Computed values

PBEsol+DMFT run on Mn₃FeB₃C (space group Pm) finished: max. long-lived d moment (PM state) = 1.075 μ_B, largest instantaneous d-electron local moment = 2.163 μ_B, quasiparticle mass enhancement = 2.349
PBEsol+DMFT run on Ti₂AlN (space group P6₃/mmc), uniaxially strained by +0.8% along [0001] finished: max. long-lived d moment (PM state) = 0.110 μ_B, largest instantaneous d-electron local moment = 1.552 μ_B, quasiparticle mass enhancement = 1.166
PBEsol+DMFT run on Mn2FeAl2B2 (space group Cmmm) finished: max. long-lived d moment (PM state) = 0.361 μ_B, largest instantaneous d-electron local moment = 1.886 μ_B, quasiparticle mass enhancement = 1.510
PBEsol+DMFT run on MnCu₄ZnGaSn (space group P4/mmm) finished: max. long-lived d moment (PM state) = 3.322 μ_B, largest instantaneous d-electron local moment = 3.481 μ_B
PBEsol+DMFT run on MgCoIrSn (space group F4̄3m) finished: max. long-lived d moment (PM state) = 0.513 μ_B, largest instantaneous d-electron local moment = 1.423 μ_B, quasiparticle mass enhancement = 1.946
PBEsol+DMFT run on RuCu8 (space group I4/mmm) finished: max. long-lived d moment (PM state) = 0.419 μ_B, largest instantaneous d-electron local moment = 1.493 μ_B, quasiparticle mass enhancement = 1.213
PBEsol+DMFT run on Ni₈Al₂P (space group Immm), uniaxially strained by +1.2% along [100] finished: max. long-lived d moment (PM state) = 0.106 μ_B, largest instantaneous d-electron local moment = 1.006 μ_B, quasiparticle mass enhancement = 1.428
PBEsol+DMFT run on Hf₃MnCo₂ (space group P3̄m1) finished: max. long-lived d moment (PM state) = 0.503 μ_B, largest instantaneous d-electron local moment = 1.780 μ_B, quasiparticle mass enhancement = 1.532